Computed values

According to r2SCAN+rVV10+SOC, SnPb2Ba3S6 (#5) has a theoretical smallest direct gap of 1.688 eV.

According to GW (G0W0 from r2SCAN), Pb5S4Te (P3m1) has a theoretical smallest direct gap of 1.325 eV.

At the TASK level, AlGaInAs3 (#25) shows a theoretical smallest direct gap of 1.630 eV.

At the DD-RSH-CAM level, AsSI (arsenic sulfoiodide) (#11) shows a theoretical smallest direct gap of 2.250 eV.

According to HSE, ordered MgSe0.5Te0.5 (#166) has a theoretical smallest direct gap of 2.103 eV.

At the HSE level, LaAlTe2 (Pm) (-3.6% uniaxial strain along [001], other dimensions held) shows a theoretical smallest direct gap of 0.803 eV, an energy relative to the unstrained cell of 14.33 meV/atom and a uniaxial stress, positive in tension of -4.620 GPa.

According to HSE, ZnCsAs (#12) has a theoretical smallest direct gap of 1.701 eV.

At the HSE level, NaGaGe (P63/mmc) shows a theoretical smallest direct gap of 0.976 eV.

At the r2SCAN+rVV10 level, BaLuO2Cl (P4mm) (on the lattice of BaLaO2Cl) shows a theoretical smallest direct gap of 3.643 eV.

At the WC level, half-Heusler MgLiSb (#216) shows a theoretical smallest direct gap of 1.726 eV.

According to HSE, LiICl (P1) has a theoretical smallest direct gap of 2.722 eV.

According to B3PW91, LiNaCsSb (#160) has a theoretical smallest direct gap of 1.200 eV.